Simulation summary

crystal & space group & case & theory & remark & result \\
\hline
initially unpassivated NiAl(110) with sulfur adsorbed to an areal density of 17.3 atoms/nm² & - & reaction H2S(g) → S(surface) + H2(g), 0.92 nm² supercell & RPBE//r2SCAN+rVV10 & r2SCAN+rVV10 missed its lab check; a rebuilt layer, which a real surface needn't reach; r2SCAN+rVV10's magnetism here may be an artefact & mean reaction energy between zero coverage and this coverage -0.62 eV \\
CHF3 on hydroxylated m-HfO2(-111) (2.3 terminal OH, 2.3 bridging OH, 2.3 H2O per nm²) & - & undissociated, 0.76 molecules/nm² & r2SCAN+rVV10 & - & net Bader charge of the adsorbate -0.02 e; change in vacuum level on adsorption -0.02 eV \\
non-crystalline SiO2 with 4.1 surface OH groups per square nanometer & - & reaction O-H* + MoO2Cl2 → O-MoO2Cl* + HCl at a full inhibitor layer of (dimethylamino)trimethylsilane (bound by SiMe3(NMe2) + H* → SiC3H9* + C2H7N; 2.8 per nm²), surface cell area 1.45 nm² & r2SCAN+rVV10 & one patch of a glass that a learned potential made; the slab has a lower form & d(H–Cl) of the reacting pair at the TS 1.49 Å; d(Mo–O) of the reacting pair at the TS 2.00 Å; d(O–H) of the reacting pair at the TS 1.25 Å; d(Mo–Cl) of the reacting pair at the TS 2.91 Å \\
TiO2:Hf (rutile, 1 Hf_Ti in 8 f.u.) & - & Cm phase under +2% (110) epitaxial strain & LDA & not checked against measurements; for one orientation of the dopants; its symmetry isn't settled & E(strained) − E(stress-free) 33.1 meV per formula unit; mean in-plane stress (positive for tension) 7.8 GPa \\
asymmetric 21.8° grain boundary (1 -5 3)/(1 -17 5) (Σ21) in CsCl-type IrAl & - & - & RPBE & not checked against measurements & grain boundary energy 1.39 J/m2 \\
[Al(C2H4NO2)(OH)(H2O)3]⁺(aq) & - & octahedral, singlet, ligand bound by 1 amine N and 1 carboxyl O; ligand, in any protonation state: glycinate & B3LYP-D4/C-PCM with no outer waters & - & bond length r(Al–O) to the ligand's carboxyl group 1.875 Å; Al–N(amine) distance 2.022 Å; Al–O(hydroxide) bond distance 1.772 Å; shortest Al–O(aqua) bond length 1.965 Å; longest Al–O(H2O) bond 1.990 Å \\
a-InGaZnO4 obtained at a quenching rate of 270 K ps⁻¹ & - & Zn atom (bonded to 3 O and 1 H; to 4 O without the defect; 1.66 Å from the defect) at an O vacancy holding one H (charge -1; as H on metal; the missing O was bonded to 1 In and 3 Zn; nearest metals In at 1.6 Å, In at 1.8 Å, Zn at 2.0 Å, Zn at 3.6 Å and In at 3.9 Å) & r²SCAN & such values missed their lab check; a learned potential made the glass; metals trap two of the electrons, and in HSE06 such forms are almost never as stable as charge +1; includes a lasting rearrangement of the glass & ⁶⁷Zn C_Q 20.7 MHz; quadrupolar asymmetry parameter ηQ 0.51 \\
the reaction CH3NCH2* → CH2NCH2* + H* on Mo/N-terminated β-Mo2N(001) & - & - & rev-vdW-DF2 & this method missed its lab check & ETS − EIS, with the adsorbed reactant as initial state 0.62 eV; Ea,app (from the gas-phase reactant) -1.88 eV \\
clean molybdenum (110) surface & - & reaction MoO2Cl2 → MoO2Cl2* (between the inhibitors) at a full inhibitor layer of C6H6 (bound by C6H6 → C6H5* + ½ H2; 2.6 per nm²), 1.54 nm² slab cell, gas phase at 10 Pa & transition-state theory on r2SCAN+rVV10 & not checked against measurements; from a constrained structure, not a true saddle; the inhibitors move aside, over an unknown barrier; the top may be a constrained point on the way into the layer; with estimated vibrations & log10 of the first-order pre-exponential factor for reaction of the adsorbed species in s⁻¹ at 400 °C 13.6; log10 of the rate constant from the adsorbed state in s⁻¹ at 400 °C 8.2 \\
β-trisilicon tetranitride & - & Y dopant on a Si site, net spin moment: 2 μB for charge +1, 1 μB for charge 0 & HISS & it has rearranged away from the named sites; this method missed its lab check & (0/+) CTL above the VBM 0.71 eV; (0/+) CTL below the CBM 5.91 eV \\
aqueous conversion of [Ti(C2O4)2(OH)2]²⁻ (distorted octahedral, singlet, ligand bound by 4 carboxyl O) to [TiO(C2O4)2(H2O)2]²⁻ (pentagonal bipyramidal, singlet, ligand bound by 4 carboxyl O) & - & balanced by liquid water; ligand, in any protonation state: oxalate & r2SCAN-D4/SMD//B3LYP-D4 with no outer waters & not checked against measurements & standard Gibbs free energy change at 25 °C 37.6 kJ mol⁻¹ \\
amorphous indium gallium zinc oxide with an atomic ratio of In:Ga:Zn = 4:2:3 & - & O atom (neighbours Zn at 2.00 Å (which has 4 O), In at 2.09 Å (5 O), In at 2.20 Å (5 O), In at 2.45 Å (6 O); 2.23 Å from the defect) at an O vacancy (charge +2; the missing O was bonded to 2 In, 1 Ga and 1 Zn; nearest metals Zn at 2.0 Å, In at 2.3 Å, In at 2.4 Å, Ga at 2.5 Å and Ga at 2.7 Å) & r2SCAN with a full core hole & such values missed their lab check; a learned potential made the glass & ΔE_onset (O K-edge XAS, relative to the same atom without the defect) 0.05 eV; ΔE_centroid (O K-edge XAS, relative to the same atom without the defect) -0.16 eV \\
3C-carborundum & No. 216 & Sn dopant on a C site, uncharged defects, concentration 1×10^20 cm^-3 & PBEsol (partly with r2SCAN force constants) + T-matrix and Boltzmann transport & the same calculation in r2SCAN missed its lab check & average inverse relaxation time for phonon-defect scattering at 2 THz (mass term only) 1.5 ns⁻¹; average inverse relaxation time for phonon-defect scattering at 3 THz (mass term only) 13 ns⁻¹; average inverse relaxation time for phonon-defect scattering at 4 THz (mass term only) 120 ns⁻¹; average inverse relaxation time for phonon-defect scattering at 6 THz (mass term only) 220 ns⁻¹; average inverse relaxation time for phonon-defect scattering at 8 THz (mass term only) 75 ns⁻¹; average inverse relaxation time for phonon-defect scattering at 12 THz (mass term only) 86 ns⁻¹ \\
otherwise chlorine-terminated Ge(001) 2x1 surface & - & reaction SiH3CH3(g) → SiH2CH3* + H* (dissociative adsorption) at the two atoms of one dimer (bare Ge and bare Ge), 2.56 nm² supercell & transition-state theory on HSE06-D3(BJ)//r2SCAN+rVV10 with a ωB97M-V cluster correction & r2SCAN+rVV10 missed its lab check on barriers & log10 r (r in s⁻¹ per free site), from the gas phase at 1 Torr and 300 °C 1.6; log10 r (r in s⁻¹ per free site), from the gas phase at 1 Torr and 400 °C 1.6; log10 r (r in s⁻¹ per free site), from the gas phase at 1 Torr and 500 °C 1.7; lg(k/s⁻¹), adsorbed state → TS, at 300 °C 4.4; lg(k/s⁻¹), adsorbed state → TS, at 400 °C 5.6; lg(k/s⁻¹), adsorbed state → TS, at 500 °C 6.6 \\
clean tungsten (110) surface & - & HfCl4 adsorbed on a full inhibitor layer of CF3COOH (bound by CF3COOH → C2OF3* + O* + ½ H2; 3.4 per nm²), less one molecule per cell,, 1.48 nm² slab cell, gas phase at 10 Pa & transition-state theory on rev-vdW-DF2//r2SCAN+rVV10 & not checked against measurements; with estimated vibrations & log10 of the equilibrium site occupancy (fraction of sites) by the intact molecule at 250 °C, neglecting reactions -3.8 \\
O/TiN(111) (1 ML in bulk-continuation N sites, 1/3 of the O present as OH) & - & C atom (in C6H19N2Si, which has no bond to the surface; bonded to 3 H and Si; C-Si 1.87 Å) of reacted SiMe2(NMe2)2 (turned into C6H19N2Si (with H from the slab, with no bond to the surface)), adsorbate coverage of 1.08 per nm² & PBEsol ΔSCF on r2SCAN+rVV10 geometries & not checked against measurements; an idealized termination; other products may be lower; a charge-transfer final state, so the main line may lie higher & C 1s core-electron binding energy shift (ΔCEBE) from C attached to 3 H and one Si in an isolated SiMe2(NMe2)2 molecule after adding the work function of the surface without adsorbate 0.18 eV \\
adsorbate-free Ru(0001) & - & surface Ru atom (bonded to H and 9 Ru; level with the adsorbate-free surface's top heavy atom; one of 4 alike) beside reacted SiH3 (split into SiH (on Ru) and 2 × H (on Ru)), adsorbate coverage of 0.99 per nm² & r2SCAN ΔSCF on r2SCAN+rVV10 geometries & its lab check passed, but had no case like this; other products may be lower & binding energy of the Ru 3d5/2 photoemission line (zero at the Fermi level, calibrated using one measured line) 279.67 eV; Ru 3d5/2 core-level shift with respect to the substrate line -0.33 eV; initial-state term of ΔEB(Ru 3d5/2) relative to the substrate line -0.26 eV; relaxation contribution to the Ru 3d5/2 chemical shift with respect to the substrate peak -0.07 eV \\
2-atom Bi cluster adsorbed on H-passivated Si(100)-2×1, one H bonded to every dimer atom & - & most stable configuration found, no reaction with the surface & rev-vdW-DF2 & the same calculation in r2SCAN+rVV10 missed its lab check; rests on an intact structure that is metastable against reacting with the surface & average adatom–adatom binding energy per atom of the cluster, isolated-adatom reference (positive = attractive) 1.33 eV; detachment energy of one atom to an isolated adatom 2.65 eV \\
amorphous indium gallium zinc oxide with an atomic ratio of In:Ga:Zn = 4:1:1 & - & O atom (neighbours Ga at 1.96 Å (which has 4 O), Zn at 2.01 Å (4 O), In at 2.05 Å (4 O); 1.81 Å from the defect) at an O vacancy (charge +2; the missing O was bonded to 3 In and 1 Ga; nearest metals Ga at 1.6 Å, In at 2.1 Å, In at 2.5 Å, In at 2.8 Å and In at 3.3 Å) & LAK ΔSCF on r2SCAN geometries & not checked against measurements; a learned potential made the glass; without the cell's charged background, about 0.2 eV higher per unit of positive charge & O 1s XPS binding energy shift vs. the mean over O atoms in the defect-free film 0.33 eV \\
SiH3(NEt2) adsorbed on bare Ir(111) & - & coverage 0.98 per nm², reacted: split into SiC4H10N (on Ir) and 3 × H (on Ir), 3 Si-H bonds opened & vdW-DF2 & - & length of the shortest adsorbate-to-surface Si-Ir bond 2.34 Å \\
gaseous GeHF3⁺ & - & doublet, cation of: trifluorogermane & ωB97X-D3(BJ) & - & Hirshfeld charge q(Ge) 0.98 e; Hirshfeld charge q(H) 0.28 e; Hirshfeld atomic charge of each F -0.08 e; Hirshfeld atomic spin population of germanium 0.20; Hirshfeld atomic spin population of hydrogen 0.63; Hirshfeld spin population per F atom 0.06 \\
unimolecular decomposition of CF3NF2(g) to NF2CF2(g) and F(g) & - & parent molecule: pentafluoromethylamine & PBE0-D3(BJ)//ωB97X-D3(BJ) & not checked against measurements & dissociation energy at 0 K 5.21 eV \\
amorphous indium gallium zinc oxide with an atomic ratio of In:Ga:Zn = 2:1:1 & - & O atom (bonded to 1 Ga and 2 Zn; 2.68 Å from the defect) at interstitial H (charge -1; as a hydroxyl; nearest metals In at 2.6 Å, In at 2.7 Å, Zn at 2.8 Å, Ga at 2.8 Å and Zn at 3.2 Å) & r²SCAN & such values missed their lab check; a learned potential made the glass; it may ionize in a larger cell; metals trap two of the electrons, and in HSE06 such forms are almost never as stable as charge +1 & NQCC C_Q for ¹⁷O 5.63 MHz; quadrupolar asymmetry parameter ηQ 0.46 \\
Ge(SiH3)(OH)2-SiH3 cluster model of SiGe at the second transition state of germanium–silicon bond scission by H2F3⁻ in aqueous medium & - & 3 further explicit waters, etchant at 1 mol/L, direct path with no adduct; at this point: 2 H transfers & B3LYP-D4/C-PCM & - & d(Ge–Si) for the bond to the leaving group 5.221 Å; unsigned wavenumber of the imaginary mode 965 cm⁻¹ \\